{"formula": "Y6CO5", "sg": "C2/m, monoclinic", "xc": "r2SCAN meta-GGA", "ρλ along the worst axis [×10⁻¹⁶ Ω m²]": 14.1}
{"formula": "Sc4ZrRh", "sg": "C2/m, monoclinic", "xc": "r2SCAN meta-GGA", "ρλ along the worst axis [×10⁻¹⁶ Ω m²]": 27.9, "spin polarization P of the electric current [%]": 11}
{"formula": "YRh2Ga2", "sg": "I4/mmm", "xc": "r2SCAN meta-GGA", "ρλ along the worst axis [×10⁻¹⁶ Ω m²]": 15.4}
{"formula": "HfCuAg", "sg": "P4/nmm, tetragonal", "xc": "r2SCAN meta-GGA", "ρλ along the worst axis [×10⁻¹⁶ Ω m²]": 29.2, "spin polarization P of the electric current [%]": -2}
{"formula": "La5AuGa2", "sg": "I4/mcm, tetragonal", "xc": "r2SCAN meta-GGA", "ρλ along the worst axis [×10⁻¹⁶ Ω m²]": 50.3, "spin polarization P of the electric current [%]": -6}
{"formula": "Cu2AsSeS2", "sg": "Cmc21", "xc": "r2SCAN meta-GGA", "ρλ along the worst axis [×10⁻¹⁶ Ω m²]": 36.9}
{"formula": "BaPt2Ge2", "sg": "C2/m, monoclinic", "xc": "r2SCAN meta-GGA", "ρλ along the worst axis [×10⁻¹⁶ Ω m²]": 32.3}
{"formula": "CaNiAsH2", "sg": "P63/mmc, hexagonal", "xc": "r2SCAN meta-GGA", "ρλ along the worst axis [×10⁻¹⁶ Ω m²]": 19.4}